Computed values

Crystal, Symmetry, Case, Functional, Remark, Spin density integrated over the atom's Voronoi cell [electrons]
diamond cubic Si, Fd-3m, "Pt on Si's site next to interstitial H, charge 0, spin 1/2, about Cs symmetry, nucleus: Si with 3 Si at 2.33 to 2.38 Å, 1 H at 2.35 Å and 1 Pt at 2.37 Å, 2.37 Å from the atom with the most spin, mean of 2 alike", r2SCAN on HSE06 geometries, -, 0.151
3C-SiC, -, "O-on-C substitution, 3C polytype, charge +1, spin 1/2, about Td symmetry, nucleus: Si with 4 C at 1.88 to 1.92 Å, 2.99 Å from the atom with the most spin, mean of 12 alike", DD-PBE0 on HSE06 geometries, the cell is far too small for this state, 0.009